DFT results

Crystal, Symmetry, Theory, Remark, Lowest zone-centre optic mode frequency (negative when imaginary) [cm-1]
K2NbVS4, P-6m2, LDA, -, 60.57
Ta3Ti2W3, Immm, PET-OMat-S (machine-learned potential), -, 67.73
ZrPt5Cu2, I4/mmm, PBEsol, -, 91.45
IrYF6, R-3, r2SCAN, doubtful: it relaxed to a cell whose proportions differ from the given one's by over 8%, 116.8
Sc4InSnC2, P-6m2, PBEsol, -, 58.24
Pt4AgZn3, I4/mmm, SevenNet-l3i5 (machine-learned potential), -, 60.61
Zr5Zn4Al, P4/mmm, PET-MAD-S 1.6 (machine-learned potential), -, 55.76
Li2GaMnSe4, P2/m, PET-OMat-S (machine-learned potential), -, 29.86
FeNi5, P-62m, SevenNet-0 (machine-learned potential), -, 135.9
ScAgZnAl, F-43m, HSE12, -, 121.7
MgY2S3, P-3m1, HSE03, -, 120.3
ZrTiTa2Nb4Ge4, Pmm2, MACE-MPA-0 (machine-learned potential), -, 79.16